Computed values

ZrSc5C3 (space group Cm)
functional: r²SCAN
average volume per atom: 17.6 Å^3/atom

SnO<sub>2</sub> (tin oxide) (space group #31)
functional: HSE06
remark: doubtful: it includes the strain energy of another functional's geometry
E<sub>f</sub>: -1.54 eV/atom
experimental value: SnO2 (cassiterite, P42/mnm): formation enthalpy -581 kJ/mol, or -2.01 eV/atom (298 K)

calcium ferrite-type SrIn<sub>2</sub>O<sub>4</sub>, -3% biaxial strain in the (010) plane, other dimensions held
functional: PBEsol
remark: doubtful: two programs disagree under PBEsol
strain energy per atom: 24.88 meV per atom

CsScGeBr6 (space group P312), +1.5% shear strain between [11-20] and [0001]
functional: r²SCAN
strain energy per atom: 0.140 meV per atom
tangential stress: 0.074 GPa

VW2NbSi8 (space group P4/mmm)
functional: PBEsol
E<sub>f</sub>: -0.50 eV/atom

SrRhAs (strontium rhodium arsenide) (space group #194)
functional: HSE06
bulk modulus: 80 GPa

Ti3MoAl2C2 (space group P3m1)
functional: PET-OMat-S (machine-learned potential)
E<sub>f</sub>: -0.65 eV/atom

intermetallic Rh<sub>3</sub>PtAl<sub>4</sub> (space group #123)
functional: MACE-MPA-0 (machine-learned potential)
average volume per atom: 13.8 Å^3/atom

intermetallic Ag<sub>2</sub>Zn<sub>3</sub>Al<sub>3</sub> (space group #155)
functional: LDA
E<sub>f</sub>: -0.05 eV/atom

Ba<sub>3</sub>PdAs<sub>4</sub> (barium palladium arsenide) (space group #71)
functional: r²SCAN
frequency of the lowest Γ-point optical mode (negative values denote imaginary frequencies): 52.06 1/cm

intermetallic VMo<sub>4</sub> (space group #166)
functional: PBEsol
density of electronic states g(E) within roughly 0.2 eV on either side of the Fermi level: 0.521 states/eV per atom
G<sub>Hill</sub>: 121.3 GPa
Hill Young's modulus E<sub>H</sub>: 316.0 GPa
elastic modulus C<sub>11</sub>: 420.0 GPa
elastic modulus C<sub>12</sub>: 179.7 GPa
elastic modulus C<sub>13</sub>: 199.7 GPa

MgCdTeS (space group #8)
functional: LDA
average volume per atom: 27.8 Å^3/atom

BaB2HfO6 (space group R-3)
functional: PBEsol
low-frequency dielectric constant: 14.0

Co4MnFe3 (space group Im-3m)
functional: PET-OMat-S (machine-learned potential)
E<sub>f</sub>: -0.06 eV/atom

Al<sub>5</sub>P<sub>2</sub>As<sub>2</sub>N (space group #160)
functional: PET-OMat-S (machine-learned potential)
bulk modulus: 82 GPa

BePbSb<sub>2</sub> (beryllium lead antimonide) (space group #122), +2% biaxial strain in the (100) plane
functional: r²SCAN
remark: without LO-TO splitting
top zone-centre optical mode: 452 1/cm

AlB2-type ScB2 (space group P6/mmm)
functional: SevenNet-0 (machine-learned potential)
frequency of the lowest Γ-point optical mode (negative values denote imaginary frequencies): 307.3 1/cm

AlIn<sub>3</sub>Sb<sub>4</sub> (aluminum indium antimonide) (space group #215)
functional: PBEsol
remark: doubtful: the gap is so narrow that the bands may be crossed or inverted
computed energy band gap: 0.10 eV

Mg3AsClI2 (space group Pm, monoclinic)
functional: PET-OMAD-S+D3(BJ) (machine-learned potential)
E<sub>f</sub>: -1.08 eV/atom

CsKNa<sub>2</sub>Te<sub>2</sub> (cesium potassium sodium telluride) (space group #99)
functional: PET-OMat-S (machine-learned potential)
G<sub>Hill</sub>: 7.27 GPa
Hill Young's modulus E<sub>H</sub>: 18.80 GPa
elastic modulus C<sub>11</sub>: 28.13 GPa
elastic modulus C<sub>12</sub>: 6.10 GPa
elastic modulus C<sub>13</sub>: 11.61 GPa
elastic modulus C<sub>33</sub>: 21.09 GPa

Ga<sub>2</sub>Al<sub>4</sub>N<sub>3</sub>As<sub>3</sub> (space group #8), +0.8% uniaxial strain along [100]
functional: PBEsol
frequency of the lowest Γ-point optical mode (negative values denote imaginary frequencies): 47.34 1/cm

CdGa<sub>4</sub>P<sub>4</sub>Se (space group #160), +1% uniaxial strain along [0001], other dimensions held
functional: r²SCAN
low-frequency dielectric constant: 11.7

Sn<sub>2</sub>SiSe<sub>6</sub> (space group #148)
functional: r²SCAN+rVV10
remark: doubtful: it includes the strain energy of another functional's geometry
E<sub>f</sub>: -0.41 eV/atom

TaS (tantalum sulfide) (space group #109)
functional: PBEsol
remark: without LO-TO splitting
top zone-centre optical mode: 390 1/cm